First-principles data

Compound & Symmetry & Case & Method & Remark & Maximum zone-center phonon frequency (no LO-TO splitting) [cm^-1] \\
\hline
tetragonal ordered KBaAs$_{0.5}$P$_{0.5}$ & P$\bar{4}$m2, #115 & - & r2SCAN & without LO-TO splitting & 191 \\
tetragonal iron carbide (Fe$_{2}$C) & I4/mcm, #140 & on the lattice of Fe2B & PBEsol & without LO-TO splitting & 377 \\